Simulation summary

1. NbNiRhIn [F-43m]: r2SCAN In 5s orbital occupancy per atom 1.1, normalized first moment of the occupied In 5s projected density of states about E_F -7.10 eV, In 5p orbital occupancy per atom 2.4, normalized first moment of the occupied In 5p projected density of states about E_F -3.62 eV
2. Ca2AgScTe4 [P2/m]: r²SCAN+rVV10 shifted to the HSE06 gap refractive index n (λ → ∞) 2.89, high-frequency dielectric constant ε_∞ 8.36, RI at 589 nm 3.89, double refraction at long wavelengths 0.123, optical anisotropy Δn (589 nm) 1.096, photon energy at which the direct absorption coefficient reaches 1 μm⁻¹ 1.32 eV